Br5 Ga2 Sc1 (space group C2/c) was studied in r²SCAN+rVV10 shifted to the HSE06 gap, where its absorption threshold for vertical transitions at α = 1 μm⁻¹ equals 3.00 eV, its computed offset of the absorption onset above the band gap equals 0.09 eV, its absorption threshold for vertical transitions at α = 10 μm⁻¹ equals 3.39 eV, its optical absorption coefficient for vertical transitions at a wavelength of 589 nm equals 0.00 per μm and its photovoltaic efficiency limit of a 0.5 μm film from direct optical transitions equals 4.4 %. C6H3N3O2S (space group P2_1/c) was studied in r²SCAN+rVV10 shifted to the HSE06 gap, where its absorption threshold for vertical transitions at α = 1 μm⁻¹ equals 3.04 eV, its computed offset of the absorption onset above the band gap equals 0.01 eV, its absorption threshold for vertical transitions at α = 10 μm⁻¹ equals 3.06 eV, its optical absorption coefficient for vertical transitions at a wavelength of 589 nm equals 0.00 per μm and its photovoltaic efficiency limit of a 0.5 μm film from direct optical transitions equals 4.1 %. Br6 Eu1 Rb4 (space group R-3c) was studied in r²SCAN+rVV10 shifted to the HSE06 gap, where its absorption threshold for vertical transitions at α = 1 μm⁻¹ equals 3.74 eV, its computed offset of the absorption onset above the band gap equals 0.67 eV, its absorption threshold for vertical transitions at α = 10 μm⁻¹ equals 4.27 eV, its optical absorption coefficient for vertical transitions at a wavelength of 589 nm equals 0.00 per μm and its photovoltaic efficiency limit of a 0.5 μm film from direct optical transitions equals 0.9 %. KTl2PaF8 (space group I-4m2) was studied in r²SCAN shifted to the HSE06 gap, where its absorption threshold for vertical transitions at α = 1 μm⁻¹ equals 4.60 eV, its computed offset of the absorption onset above the band gap equals 0.04 eV, its absorption threshold for vertical transitions at α = 10 μm⁻¹ equals 4.65 eV, its optical absorption coefficient for vertical transitions at a wavelength of 589 nm equals 0.00 per μm and its photovoltaic efficiency limit of a 0.5 μm film from direct optical transitions equals 0.0 %. Within r²SCAN+U shifted to the HSE06 gap, Ca1 Co1 O10 Si4 (space group Ccce) is found to have an absorption threshold for vertical transitions at α = 1 μm⁻¹ of 5.86 eV, a computed offset of the absorption onset above the band gap of 1.23 eV, an absorption threshold for vertical transitions at α = 10 μm⁻¹ of 7.27 eV, an optical absorption coefficient for vertical transitions at a wavelength of 589 nm of 0.00 per μm and a photovoltaic efficiency limit of a 0.5 μm film from direct optical transitions of 0.0 %. Ce1 K3 P2 S8 (space group P2_1/c) was studied in r²SCAN+rVV10 shifted to the HSE06 gap, where its absorption threshold for vertical transitions at α = 1 μm⁻¹ equals 4.22 eV, its computed offset of the absorption onset above the band gap equals 0.77 eV, its absorption threshold for vertical transitions at α = 10 μm⁻¹ equals 5.67 eV, its optical absorption coefficient for vertical transitions at a wavelength of 589 nm equals 0.00 per μm and its photovoltaic efficiency limit of a 0.5 μm film from direct optical transitions equals 0.2 %. Within r²SCAN+rVV10 shifted to the HSE06 gap, Ba6 S5 Te1 (space group C2/m) is found to have an absorption threshold for vertical transitions at α = 1 μm⁻¹ of 2.95 eV, a computed offset of the absorption onset above the band gap of 0.17 eV, an absorption threshold for vertical transitions at α = 10 μm⁻¹ of 3.36 eV, an optical absorption coefficient for vertical transitions at a wavelength of 589 nm of 0.00 per μm and a photovoltaic efficiency limit of a 0.5 μm film from direct optical transitions of 4.9 %. Ca1 I3 Tl1 (space group Cmcm) was studied in r²SCAN+rVV10 shifted to the HSE06 gap, where its absorption threshold for vertical transitions at α = 1 μm⁻¹ equals 4.37 eV, its computed offset of the absorption onset above the band gap equals 0.29 eV, its absorption threshold for vertical transitions at α = 10 μm⁻¹ equals 4.74 eV, its optical absorption coefficient for vertical transitions at a wavelength of 589 nm equals 0.00 per μm and its photovoltaic efficiency limit of a 0.5 μm film from direct optical transitions equals 0.0 %.